Calculations on Ni₃CoO₄ in Pm3̄m, #221 with r2SCAN+U yield an E_f of -1.23 eV per atom. With rev-vdW-DF2, we obtain for ordered W₀.₅Mo₀.₅S₂ in Pnma, #62 an E_f of -0.93 eV per atom. With r2SCAN+rVV10, we obtain for Ca₂Hg₂N in R3̄m, #166 an E_f of -0.74 eV per atom. With r2SCAN+rVV10, we obtain for Be5Sb2Te4 in C2221 an E_f of -0.29 eV per atom. With r²SCAN, we obtain for KMo₆Se₂S₁₀ in P1̄, #2 an E_f of -0.90 eV per atom. With r2SCAN+rVV10, we obtain for K₂CuGaAs₂ in P4₂/m, #84 an E_f of -0.45 eV per atom. With HSE, we obtain for AgBi2TaTe2O10 in P-1 an E_f of -1.36 eV per atom. With r²SCAN, we obtain for Sr₂Si₃O₈ in P2₁/c, #14 an E_f of -3.19 eV per atom. With r²SCAN, we obtain for CsLi₂AlO₃ in Ama2, #40 an E_f of -2.37 eV per atom. Calculations on HgIn₂Se₄ in Fd3̄m, #227 with r2SCANh yield an E_f of -0.61 eV per atom. With r2SCANh, we obtain for Cu2ZnSiTe2S2 in C2 an E_f of -0.46 eV per atom. Calculations on Hf3NiAu2Al2Sn in Imm2 with GGA-PBEsol yield an E_f of -0.55 eV per atom. Calculations on B2 CoGa in Pm3̄m, #221 with r²SCAN yield an E_f of -0.19 eV per atom. In the lab, CoGa (Pm-3m) shows a formation enthalpy of -71 kJ/mol (B2). With r²SCAN, we obtain for V₆CrHg₂ in I4/mmm, #139 an E_f of 0.08 eV per atom. Calculations on Zr₃Pd₆In in P4/mmm, #123 with r²SCAN yield an E_f of -0.74 eV per atom. With r²SCAN, we obtain for Na₃Ga₂(PO₄)₂F₃ in Cmcm, #63 an E_f of -2.56 eV per atom.